Formula  Space group  System  Method  Remark  Result
Ba2YS3  -  (010)-oriented slab, thickness ≈ 13 Å, indices referred to the ordered cell, Se substituted for the outermost S  GGA-PBEsol  -  mean nearest-neighbour (NN) spacing 2.818 Å; thickness t measured between outermost atomic centres 11.12 Å; dNN between a substituted site and the rest of the film 2.739 Å
GdCoSi3  I4mm  (100) surface, 4.0 Å film  PBEsol+DMFT  -  largest paramagnetic-state d-shell local moment at long times 0.316 Bohr magnetons; largest equal-time local magnetic moment of any d shell 1.403 Bohr magnetons; mass enhancement factor 1.313
Ti4AuN3  P63/mmc  substitutional Cl impurity at the N site (Cl(N)) (site 1 of 2), 4.17% Cl-doped  GGA-PBEsol  -  density of states within about 0.4 eV of the Fermi energy 0.471 states/eV per atom
HfZr2S5Te  P1  -  PET-OMat-S+D3(BJ) (machine-learned potential)  -  formation energy from the elements -1.5 eV per atom
NaHoS2  R-3m  -  TASK  not the ground state  magnetization M 1.0 Bohr magnetons per atom
BaSr2CaO4  P4/mmm  -  SevenNet-0 (machine-learned potential)  doubtful: the cell and its end members may not have kept one structure  mixing enthalpy with respect to Pm-3m Sr3CaO4 and Pm-3m Ba3CaO4 40.10 meV/atom
ZnN6  C2  substitutional F impurity at the N site (F(N)) (site 4 of 8), 2.78% F-doped  GGA-PBEsol  -  total spin magnetic moment of the cell 2 Bohr magnetons; maximum local spin moment 0.593 Bohr magnetons
Ge2Bi2Te5  P1  neutral Te vacancy (V(Te)) (site 6 of 10), 36-site supercell, all Δμ = 0 relative to the elemental phases  HSE  doubtful: it includes the strain energy of another functional's geometry  E_f 1.3 eV
Mg2CdHgZn2Te6  C2  -  r²SCAN  -  average volume per atom 32 Å3/atom
Sr2Sb2O2S3  C2/m  neutral Sb interstitial (Sb(i)), 27-site supercell, all Δμ = 0 relative to the elemental phases  r²SCAN  -  E_f 3.4 eV
chromic iodide  -  freestanding sheet  BLYP  -  CBM depth below vacuum 4.5 eV
Hf2BiSb5  Cm  -  r²SCAN  -  calculated band gap Eg 0.0 eV